[r2SCAN+rVV10] Ba2TaN3 (space group C2/c): ΔEf = -1.37 eV atom⁻¹
[r²SCAN] HoScB4 (space group Immm): ΔEf = -0.76 eV atom⁻¹
[r²SCAN] Sc5Ge3 (space group P63/mcm): ΔEf = -0.92 eV atom⁻¹
[r²SCAN] Li2ZrTe3 (space group C2/m): ΔEf = -1.10 eV atom⁻¹
[HSE06] gallium antimonate (space group P-421m): ΔEf = -1.64 eV atom⁻¹
[PBEsol] PdPtCu2 (space group P-6m2): ΔEf = -0.11 eV atom⁻¹
[r2SCAN+rVV10] KAsH2 (space group P21/m): ΔEf = -0.29 eV atom⁻¹
[r2SCAN+rVV10] Rb2SnBr2Cl2 (space group I4/mmm): ΔEf = -1.65 eV atom⁻¹
[r²SCAN] CsNb3S6 (space group P-31m): ΔEf = -1.32 eV atom⁻¹
[r²SCAN] CaCeSi4 (space group P6/mmm): ΔEf = -0.47 eV atom⁻¹
[r²SCAN] Ca3TlO (space group Pm-3m): ΔEf = -1.55 eV atom⁻¹
[r²SCAN] CaPb3Cl4F4 (space group P4mm): ΔEf = -2.40 eV atom⁻¹